According to HSE12, Y6Co2Zn (Immm) has a N(E) within ~0.4 eV of EF of 0.653 states/eV per atom.

At the SOGGA level, Hf(Zr) (16-fold site) in Zr4CuN2 (P21/m) (1 out of 16) shows a N(E) within ~0.4 eV of EF of 0.519 states/eV per atom.

According to optB86b-vdW, B(i)⁰ in CoAl11 (P-3m1) (48-atom supercell) has a N(E) within ~0.4 eV of EF of 0.466 states/eV per atom, a spin polarization P close to the Fermi level of -8.52 % and a maximum local spin moment of 0.552 Bohr magnetons.

At the DFT (PBEsol) level, V(Cl)⁰ (site 2 of 2) in K2TlCl3 (Immm) (30-atom supercell) shows a total magnetic moment per cell of 1 Bohr magnetons and a maximum local spin moment of 0.130 Bohr magnetons.

At the MS-PBEl level, the Li2CdSb (110) surface (Fm-3m) (film 4.7 angstroms in thickness) shows a work function of 3.48 eV.

At the DFT (r2SCAN) level, Ta(Re) (site 1 of 2) in Re3MoO12 (Pmmm) (1 out of 6) shows a cell length a of 3.825 Å, a length of lattice vector b of 5.341 Å, a unit-cell parameter c of 10.69 Å, an average distance from the dopant site to its 6 nearest neighbors of 1.959 Å and a ΔV_atom/V_atom of 1.702 %.

At the DFT (LDA) level, Cd(Ag) (next to 8 Ca) in Ca6IrAg5 (C2/m) (1 out of 15) shows a N(E) within ~0.4 eV of EF of 0.593 states/eV per atom.

At the DFT (r2SCAN) level, the (100) surface of Np2Pt2In (P4/mbm) (3.8 Å film) shows a work function of 3.39 eV.

At the hybrid DFT (HSE06) level, Ta2TiVFe2 (C2/m) shows an incompressibility of 224 GPa.

According to HSE12s, the ordered CsCuS0.5Se0.5 (010) surface (Amm2) (film 10.7 angstroms in thickness) has an ionization potential of 3.17 eV.

At the DFT (PBEsol) level, V(Cu)⁰ in NiCu (P63/mmc) (36-atom supercell) shows a N(E) within ~0.4 eV of EF of 1.269 states/eV per atom.

According to DFT (PBEsol), ordered Mg0.4Zn0.2Cd0.4O (Cm) has a calculated bandgap energy of 0.81 eV.

At the DFT (r2SCAN) level, F(i)⁰ in ordered Sr0.5Ca0.5CrO4 (I-4m2) (36-atom supercell) shows a total magnetic moment per cell of 1 Bohr magnetons and a maximum local spin moment of 0.541 Bohr magnetons.

At the hybrid DFT (HSE06) level, V(S)⁰ (next to 1 Cr and 2 In) in a sheet of InCrS3 (20-atom supercell) shows a calculated max. energy gap near EF of 1.296 eV, a calculated energy gap between occupied and unoccupied states of 1.296 eV, a total magnetic moment per cell of 12 Bohr magnetons and a maximum local spin moment of 3.027 Bohr magnetons.

At the DFT (PBEsol) level, Pt4PdNi5 (P4/mmm) shows a N(E) within ~0.2 eV of EF of 1.526 states/eV per atom, a spin polarization P close to the Fermi level of -50.41 %, a G_VRH of 101.1 GPa, a Young's modulus (Voigt–Reuss–Hill average) of 266.3 GPa, a C11 of 401.1 GPa and a C12 of 152.2 GPa.

At the DFT (PBEsol) level, PdPt3Si4 (Pm) shows an incompressibility of 190 GPa.

According to DFT (r2SCAN), Lu(Ba) in NiAs-type barium oxide (P63/mmc) (1 out of 18) (remark: doubtful) has a total magnetic moment per cell of 0.006 Bohr magnetons and a maximum local spin moment of 0.000 Bohr magnetons.

At the DFT (PBEsol) level, the Ba2HgO2Br2 (010) surface (C2/m) (film 8.5 angstroms in thickness) shows an electron affinity (EA) of 2.04 eV.

At the r2SCAN+rVV10 level, As(Se) in a sheet of ScSbSeTe2 (1 out of 4) (remark: doubtful) shows a work function of 5.36 eV.

According to hybrid DFT (HSE06), a neutral O interstitial in CaCuO2 (P4/mmm) (32-atom cell) has a N(E) within ~0.4 eV of EF of 0.137 states/eV per atom.

At the MACE-MPA-0 (machine-learned potential) level, La5Ag3 (P4/mmm) shows a ΔHf of -0.20 eV atom⁻¹.

At the hybrid DFT (HSE06) level, a (100) surface slab of FePt8 (roughly 8 Å in thickness, a {110} face of the cubic parent, outermost platinum substituted with palladium) shows a N(E) within ~0.2 eV of EF of 0.447 states/eV per atom, a spin polarization P close to the Fermi level of -7.96 % and a maximum local spin moment of 3.823 Bohr magnetons.

According to DFT (LDA), Hf3TiBr10I2 (Cm) (remark: doubtful: it includes the strain energy of another functional's geometry) has an enthalpy of mixing ΔH_mix from the Amm2 end members Ti2Br5I and Hf2Br5I of -5.545 meV per atom.

According to DFT (r2SCAN), the Nb2MoGa2 (100) surface (P4/mbm) (film 13.5 angstroms in thickness) has a surface energy σ of 2.58 J/m².

According to HISS, the CdGeTeO6 (11-20) surface (P312) (film 7.6 angstroms in thickness) has a calculated Eg (direct) of 3.197 eV.

According to DFT (r2SCAN), Zn2Pt16Si9 (P1) (two dopants in close proximity) has a N(E) within ~0.4 eV of EF of 0.211 states/eV per atom.

At the DFT (r2SCAN) level, Au(Nb) in fergusonite lutetium niobate (C2/c) (1 out of 4) shows a ΔE_sub of 12.17 eV.

According to r2SCAN+D3(BJ), PdF5 (C2/c) (remark: doubtful: it includes the strain energy of another functional's geometry) has a ΔHf of -1.08 eV atom⁻¹.

According to HSEsol, the In3Al2N3P2 (010) surface (Cm) (film 7.2 angstroms in thickness) has a calculated bandgap energy of 1.71 eV.

At the DFT (r2SCAN) level, the Ca2Mg3Au2Ga (010) surface (Cm) (film 4.4 angstroms in thickness) shows an average nearest-neighbour interatomic distance of 2.718 Å, a distance between the top and bottom atomic planes of the slab of 2.526 Å and a minimum interatomic distance of 2.582 Å.

According to PBEsol+DMFT, TiPd3Zn2 (P4/mmm) has a calculated bandgap energy of 0.00 eV.

At the DFT (r2SCAN) level, Cd(Al) (next to 6 Al, 4 Pt and 4 Rh) in RhPtNiAl3 (P4mm) (1 out of 12) shows a cell length a of 2.935 Å, an average distance from the dopant site to its 14 nearest neighbors of 2.864 Å and a ΔV_atom/V_atom of 2.125 %.